r2SCAN+U+rVV10 predicts that CdFeCl4 (P-42c) has a bulk modulus B_0 of 16 GPa. r2SCAN meta-GGA predicts that Sm2RuOs3 (P6_3/mmc, no. 194) has a bulk modulus B_0 of 203 GPa. r2SCAN, quasi-harmonic to first order predicts that CdSb2O6 (P-31m) has a mode-averaged Grüneisen parameter at 300 K calculated with the r²SCAN functional of 1.02 and an isochoric temperature derivative of pressure at 300 K from r2SCAN of 2.42 MPa/K. r2SCANh gives Sr7SnNb16O32 (Cm) an atomic volume of 13.3 Å3/atom. r2SCAN meta-GGA gives Ag16Cu8RhO4(PO4)7 (P1, no. 1) a formation energy of -1.13 eV atom⁻¹. r2SCANh gives Ag16Cu8P7NS32 (I-4) a calculated E_g of 1.50 eV. r2SCAN meta-GGA predicts that CaZr2Ir2 (I4/mmm) has a ρ of 8.99 g/cc, a decomposition energy (negative if stable) of 2 meV per atom, a cohesive energy (E_coh) of 6.32 eV atom⁻¹ and an electronic density of states at the Fermi level N(E_F) of 0.70 per eV per atom. HSE06+D3 predicts that In7AlSb24S48 (Cm) has an atomic volume of 24.3 Å3/atom. r2SCAN meta-GGA predicts that Li2Ba4Cd3As6 (Cmcm, no. 63) has a G-modulus of 31 GPa and a Young modulus of 76 GPa. a fit to the RPA's screening (on r2SCAN's bands) gives Tl3Sb2Cl9 (Pnma, no. 62) an inverse screening length of 1.18 Å⁻¹. r2SCAN meta-GGA predicts that Sc6IrO12 (R-3, no. 148) has an elongation of the equilibrium crystal shape of 1, an equilibrium morphology flatness of 1.28, a fraction of the Wulff shape covered by the predominant {hkl} family of 55 %, an area-averaged γ of the equilibrium crystal shape (ECS) of 1.128 J/m^2, a 5 nm particle formation energy of -3.082 eV atom⁻¹ and an equilibrium morphology sphericity of 0.86. r2SCAN meta-GGA predicts that Lu6WBi2 (P-62m, no. 189) has a formation energy of -0.42 eV atom⁻¹.